Calculations on Li6Mn9O20 in P-1 with r2SCAN+U yield a formation energy of -2.06 eV atom⁻¹. Calculations on Lu$_2$CBi in P6$_3$/mmc with r2SCAN meta-GGA yield a V/N of 20.9 A^3/atom.